compound, system, method, transition-state Bader charge of the reacting Ni atom [e], transition-state Bader charge of the reacting S atom [e], transition-state Bader charge of the reacting F atom [e]
Ni(111) at zero adsorbate coverage, "etch step SF6(g) → 3 F (each on 1 Ni) + SF3 (near the surface, with no covalent bond to it), where the SF3 is held as a cation (SF6 breaking its S-F bond), 0.83 nm² cell", r2SCAN+rVV10, 0.10, 3.38, -0.61